formula	symmetry	system	functional	result
CuAu-ordered InGaP2	P-4m2	-	DFT (PBE)	mean atomic volume 23.5 A^3/atom
InGa4N4Sb	R3m	-	DFT-LDA	mean atomic volume 14.9 A^3/atom
σ-Ta2Al	P42/mnm	at 5 GPa	DFT (PBEsol)	mean atomic volume 16.2 A^3/atom
PtNiGeSi	Pmc21	-1% biaxial strain in the (001) plane	DFT (PBEsol)	mean density of states in a window of roughly ±0.2 eV centred on EF 0.245 states/eV per atom; strain energy per atom 2.275 meV atom⁻¹; avg. in-plane stress (+ = tension) -2.580 GPa